Relaxed structures from a DFT study of the aqueous cleavage of the Si-H bond of Si(SiH3)2F-H (a cluster model of silicon) by NH2O⁻; 3 further explicit waters

They can include metastable forms and fragments. Learned potentials proposed many of the starting structures.

The reactants' complex (1 F, 15 H, 1 N, 4 O and 3 Si atoms, charge -1, singlet), relaxed in B3LYP-D4 in a continuum of water:
24
pbc="F F F"
F -2.071 -0.497 0.727
Si -0.947 -1.65 0.345
Si -0.651 -1.807 -1.98
Si 1.023 -1.404 1.579
H -1.666 -2.897 0.747
O 0.532 0.828 -0.048
N 0.692 1.92 0.859
O -1.606 1.936 2.293
O 2.61 0.831 -1.564
O -1.5 1.561 -1.48
H -1.939 -1.606 -2.695
H -0.193 -3.201 -2.243
H 0.366 -0.88 -2.529
H 2.222 -1.327 0.712
H 0.969 -0.27 2.533
H 1.206 -2.631 2.418
H 1.538 1.74 1.412
H 0.912 2.757 0.304
H -2.012 1.13 1.937
H -0.728 1.99 1.789
H 2.448 0.163 -2.245
H 1.772 0.797 -0.971
H -0.706 1.255 -0.917
H -2.274 1.261 -0.983

The products' complex (1 F, 15 H, 1 N, 4 O and 3 Si atoms, charge -1, singlet), relaxed in B3LYP-D4 in a continuum of water:
24
pbc="F F F"
F 0.653 2.074 -1.219
Si -0.047 0.569 -0.535
Si -1.621 1.96 0.545
Si -0.342 -0.263 -2.725
H 3.843 0.909 -2.361
O -0.786 -0.874 0.231
N -0.209 -2.108 -0.225
O 1.519 -0.596 2.869
O -1.246 -1.212 2.839
O 1.448 0.246 0.226
H -0.935 2.994 1.377
H -2.607 1.288 1.442
H -2.426 2.717 -0.461
H 0.889 -0.9 -3.285
H -1.442 -1.259 -2.874
H -0.671 0.838 -3.684
H 3.19 0.532 -2.468
H 0.483 -2.378 0.482
H 1.535 -0.291 1.933
H 0.574 -0.819 3.013
H -1.813 -0.498 3.167
H -1.151 -1.035 1.862
H 2.127 0.9 0.004
H -0.965 -2.795 -0.152

An intermediate (1 F, 15 H, 1 N, 4 O and 3 Si atoms, charge -1, singlet), relaxed in B3LYP-D4 in a continuum of water:
24
pbc="F F F"
F 0.51 -3.384 -0.918
Si 0.105 -1.75 -0.311
Si 2.125 -1.723 0.908
Si 0.146 -1.011 -2.55
H -1.118 -2.292 0.356
O -0.399 -0.029 0.229
N -0.801 0.127 1.586
O 1.351 1.998 -0.241
O -1.822 2.689 1.784
O -2.248 1.699 -0.898
H 2.349 -2.973 1.693
H 2.255 -0.584 1.864
H 3.276 -1.613 -0.036
H 1.467 -1.331 -3.164
H -0.091 0.443 -2.768
H -0.875 -1.739 -3.359
H -1.494 -0.608 1.781
H 0.011 -0.086 2.179
H 0.704 1.264 -0.091
H 0.907 2.583 -0.872
H -1.063 3.29 1.775
H -1.42 1.769 1.784
H -2.281 2.254 -0.094
H -1.596 1.008 -0.636

An intermediate (1 F, 15 H, 1 N, 4 O and 3 Si atoms, charge -1, singlet), relaxed in B3LYP-D4 in a continuum of water:
24
pbc="F F F"
F -0.058 -1.613 -2.956
Si 0.058 -1.013 -1.226
Si -2.048 -2.013 -0.877
Si 0.139 1.153 -2.156
H 1.307 -1.815 -1.094
O 2.295 1.152 1.043
N 1.586 2.275 1.569
O 0.281 -0.501 0.518
O 0.384 -2.622 2.189
O -1.134 1.683 1.673
H -1.953 -3.505 -0.892
H -2.694 -1.65 0.419
H -3.022 -1.658 -1.951
H -0.994 1.375 -3.103
H 0.096 2.278 -1.178
H 1.384 1.346 -2.961
H 2.012 2.477 2.478
H 1.82 3.069 0.964
H 1.581 0.483 0.832
H -0.405 0.106 0.864
H 0.762 -3.335 1.653
H 0.353 -1.839 1.577
H -0.18 1.985 1.648
H -1.571 2.182 0.967

An intermediate (1 F, 15 H, 1 N, 4 O and 3 Si atoms, charge -1, singlet), relaxed in B3LYP-D4 in a continuum of water:
24
pbc="F F F"
F 1.484 0.302 -0.807
Si -0.314 0.567 -0.739
Si -2.729 0.817 -0.592
Si -0.44 0.755 -3.153
H -0.066 2.071 -0.587
O -0.162 0.628 1.178
N -0.472 -0.544 1.874
O 3.123 -0.97 0.829
O 1.913 -1.107 3.258
O -0.494 -1.215 -0.651
H -3.364 0.363 0.7
H -3.201 2.24 -0.715
H -3.559 0.098 -1.624
H -1.316 1.911 -3.563
H 0.832 1.019 -3.92
H -1.042 -0.402 -3.907
H 0.319 -0.795 2.514
H -1.341 -0.432 2.414
H 2.513 -0.473 0.228
H 3.965 -0.493 0.789
H 2.19 -0.354 3.801
H 2.434 -1.026 2.417
H 0.326 -1.667 -0.897
H -0.599 -1.291 1.153

A reactant or product on its own (1 F, 8 H, 1 N, 1 O and 3 Si atoms, singlet), relaxed in B3LYP-D4 in a continuum of water:
14
pbc="F F F"
N 1.572 -0.047 -1.846
O 0.455 0.715 -1.32
Si 0.175 0.423 0.296
F 1.323 1.226 1.149
Si 0.452 -1.865 0.768
Si -1.896 1.449 0.729
H 2.241 0.665 -2.156
H 1.2 -0.471 -2.702
H -0.3 -2.211 2.003
H -0.094 -2.66 -0.362
H 1.884 -2.197 0.972
H -2.961 0.714 -0.001
H -1.875 2.866 0.284
H -2.176 1.393 2.187
